{"compound": "aqueous conversion of [LaF(OH)(H2O)6]⁺ (distorted dodecahedral, singlet) to [LaF(OH)(H2O)2]⁺ (tetrahedral, singlet)", "system": "balanced by liquid water", "method": "PBE0-D3(BJ)/SMD//B3LYP-D4 with no outer waters", "remark": "not checked against measurements", "ΔG°(25 °C) [kJ mol⁻¹]": -13.3}
{"compound": "the aqueous conversion of [Si(C2O4)2(OH)(H2O)]⁻ (octahedral, singlet, ligand bound by 4 carboxyl O) to [Si(C2O4)2(OH)]⁻ (trigonal bipyramidal, singlet, ligand bound by 4 carboxyl O)", "system": "balanced by liquid water; ligand, in any protonation state: oxalate", "method": "ωB97M-V/SMD//B3LYP-D4 with 12 explicit outer waters and a learned potential's vibrations", "remark": "not checked against measurements; unsure by about 10 kJ/mol", "ΔG°(25 °C) [kJ mol⁻¹]": 18.0}